First-principles data

- ZnO (F-43m): HSE06 with spin-orbit coupling where it matters, at 300 K hole density-of-states effective mass (HSE06) 2.80 m_e
- TlIn₂GaSe₄ (I222): HSE06 with spin-orbit coupling where it matters, at 300 K hole density-of-states effective mass (HSE06) 0.72 m_e
- Zn2SiO4 (I-42d): HSE06 with spin-orbit coupling where it matters, at 300 K hole density-of-states effective mass (HSE06) 14.98 m_e
- TlInS2 (R-3m): HSE06 with spin-orbit coupling where it matters, at 300 K hole density-of-states effective mass (HSE06) 0.94 m_e
- Cd₂AsBr (I4̄2d): HSE06 with spin-orbit coupling where it matters, at 300 K hole density-of-states effective mass (HSE06) 3.38 m_e
- SrZnO₂ (Pnma): HSE06 with spin-orbit coupling where it matters, at 300 K hole density-of-states effective mass (HSE06) 4.91 m_e
- CaZn2P2 (P-3m1): HSE06 with spin-orbit coupling where it matters, at 300 K hole density-of-states effective mass (HSE06) 0.49 m_e
- CdSnP₂ chalcopyrite, carriers: holes: HSE06 with spin-orbit coupling where it matters, at 300 K hole density-of-states effective mass (HSE06) 0.44 m_e
- chalcopyrite BeGeAs₂: HSE06 with spin-orbit coupling where it matters, at 300 K hole density-of-states effective mass (HSE06) 0.40 m_e
- CaZn₂As₂ (P3̄m1): HSE06 with spin-orbit coupling where it matters, at 300 K hole density-of-states effective mass (HSE06) 0.31 m_e
- Te2O5 (P21): HSE06 with spin-orbit coupling where it matters, at 300 K hole density-of-states effective mass (HSE06) 4.76 m_e